Simulation summary

When the band of the rock of CH2 bonded to two C (mixed with the rock of CH3 bonded to C; one mode per cell) at the reacting site before the step O-H* + O-Ru(EtCp)* → (O)2Ru* + EtCpH (earlier: Ru(EtCp)(dmpd) binds at O-H and loses dmpd as Hdmpd; dmpd = 2,4-dimethylpentadienyl) on amorphous SiO2 with a surface OH density of 4.1 nm⁻² (A_cell = 1.5 nm²) is calculated with r²SCAN+rVV10 (remark: one small patch, and a learned potential made the glass), the contribution of the assigned motion to the band is 49 %.